* rhombohedral CaYTeSe (R3m): rev-vdW-DF2 density of states within about 0.2 eV of the Fermi energy 0.403 states/eV per atom, mean Fermi speed 5.659 10⁵ m/s
* orthorhombic HfTiGe4 (Amm2), -1.2% biaxial strain parallel to (001): HSE06 hybrid DFT density of states within about 0.2 eV of the Fermi energy 0.255 states/eV per atom, energy relative to the unstrained structure 4.138 meV per atom, average in-plane normal stress (+ tensile, − compressive) -3.352 GPa
* monoclinic TaRe3 (P2/m): LDA (VWN) density of states within about 0.2 eV of the Fermi energy 0.892 states/eV per atom, mean Fermi speed 5.143 10⁵ m/s
* tetragonal RuCo4Al5 (P4/mmm): HSE12 density of states within about 0.2 eV of the Fermi energy 0.149 states/eV per atom
* hexagonal vanadium diselenide (P6_3mc), fixed VS2 cell: BEEF-vdW (remark: doubtful: it relaxed to a cell whose proportions differ from the given one's by over 8%) density of states within about 0.2 eV of the Fermi energy 0.792 states/eV per atom
* SrRhGe3 (I4mm): DFT (PBEsol) density of states within about 0.2 eV of the Fermi energy 0.349 states/eV per atom, arithmetic mean of the Voigt and Reuss shear moduli 40.90 GPa, Young's modulus (Voigt–Reuss–Hill average) 106.7 GPa, elastic constant C11 143.5 GPa, elastic constant C12 54.80 GPa, elastic constant C13 67.33 GPa
* trigonal Sn3C2Si3 (P3m1): AM05 density of states within about 0.2 eV of the Fermi energy 0.323 states/eV per atom
* tetragonal Ta5Mo2 (I4/mmm): r2SCAN meta-GGA density of states within about 0.2 eV of the Fermi energy 0.978 states/eV per atom